Cd5Hg3Se6Te2 (P1), neutral Se vacancy (site 1 of 6), 32-atom cell, from the pure elements by MACE-MPA-0 (machine-learned potential) → formation energy 1.5 eV
In1 Ir2 Mg1 (No. 225), neutral Mg antisite on the In site, 32-atom host supercell, chemical potentials taken from the elemental phases by HSE (remark: doubtful: it includes the strain energy of another functional's geometry) → formation energy 0.1 eV
Cu1 O4 Rh1 Zn1 (No. 74), neutral Cu vacancy defect, 28-atom host supercell, chemical potentials taken from the elemental phases by r²SCAN → formation energy 2.2 eV
Hf6C5 (R-3m), neutral Hf interstitial, 33-atom cell, C-rich by r²SCAN → formation energy 5.2 eV